Simulation summary

## Bi₃Sr, (111) film, about 12 Å thick
PW91 results
work function: 3.71 eV

## NbS₂ (No. 166), sheet, 3 layers
DFT (PBEsol) results
work function: 5.41 eV

## Rh2O3 (R-3c), (0001) surface, 4.7 Å film
DFT (PBE) results
work function: 5.14 eV

## CuIrNi₂ (No. 47), (110) surface, 4.2 Å film
PW91 results
work function: 4.95 eV

## bct In, (001) surface, 6.9 Å film
PBE+rVV10L results
work function: 4.11 eV
measured: In (tetragonal, I4/mmm): work function = 4.12 eV

## Ag, (0001) film, about 7 Å thick
DFT (r2SCAN) results
work function: 4.45 eV

## LaRu3SiSb (P-6m2), (11-20) surface, 8.6 Å film
DFT (PBEsol) results
work function: 4.04 eV

## Sc2SeTe2, Ge substituting for Sc (3-fold site) in a sheet, 25% Ge
DFT (PBEsol) results
remark: doubtful
work function: 5.58 eV

## Mg₂Zn (No. 139), (101) surface, 12.4 Å film
DFT (PBE) results
work function: 3.69 eV

## CNTi₄ (No. 12), (100) surface, 4.5 Å film
DFT (LDA) results
work function: 4.10 eV

## Pt₂SSe₂Te, Ga_Pt (next to 3 Se and 3 Te) in a sheet, 1 in 8
PBE+D3(BJ) results
remark: doubtful
work function: 5.23 eV

## R8 Ge, (112̄0) surface, 17.5 Å film, hydrogen-capped
DFT (PBE) results
remark: doubtful
work function: 4.22 eV

## CoGeNiSi (No. 25), (110) surface, 8.9 Å film
DFT (LDA) results
work function: 4.90 eV

## Cu₂NiSn (No. 31), (100) surface, 6.4 Å film
DFT (PBE) results
work function: 4.51 eV

## PdTeSe (P3m1), (11-20) surface, 9.8 Å film
DFT (PBE) results
work function: 4.59 eV

## Cu2SnS3 (Cc), (010) surface, 11.4 Å film
DFT (PBE) results
work function: 4.99 eV

## CrPdSb₂, (10-10) film, about 7 Å thick, with As for the outermost Sb
AM05 results
work function: 4.72 eV

## PtPdNi2 (Pmmm), (110) surface, 6.5 Å film
DFT (PBE) results
work function: 5.15 eV

## S₂Se₂SnZr, sheet
DFT (PBE) results
remark: doubtful
work function: 5.95 eV

## tetrataenite (FeNi), (110) surface, 5.3 Å film
RPBE results
work function: 4.12 eV

## Mo₃W₄ (No. 139), (001) surface, 11.0 Å film
DFT (LDA) results
work function: 3.85 eV

## WTe2, neutral W-on-Te antisite in a sheet, 36-atom cell
DFT (PBE) results
work function: 3.88 eV

## NiCuAl2 (P4/mmm), (110) surface, 8.2 Å film
DFT (PBE) results
work function: 4.70 eV

## MoO₄W (No. 65), (010) surface, 3.5 Å film
DFT (r2SCAN) results
work function: 5.64 eV

## orthorhombic B₂Mo₂Ni, (010) surface, 6.7 Å film
DFT (LDA) results
work function: 5.37 eV

## WC-type VN (P-6m2), (11-20) surface, 5.5 Å film
RPBE results
work function: 3.93 eV
measured: VN (Fm-3m): work function = 3.56 eV

## MoSi₄W (No. 12), (100) surface, 7.9 Å film
DFT (PBE) results
work function: 4.48 eV

## ReSSe (No. 164), sheet, 4 layers
DFT (PBEsol) results
work function: 4.15 eV

## Pt2InAs (Pmn21), (100) surface, 5.6 Å film
DFT (PBEsol) results
work function: 4.75 eV

## L12 HfIr₃, (111) surface, 4.5 Å film
DFT (r2SCAN) results
work function: 4.55 eV

## NiPt₃Si₄ (No. 11), (010) surface, 7.1 Å film
r2SCAN+rVV10 results
work function: 4.83 eV

## CoFe, (010) film, about 10 Å thick ({110} on the underlying cubic axes), with Ti for the outermost Fe
DFT (PBEsol) results
remark: doubtful
work function: 3.94 eV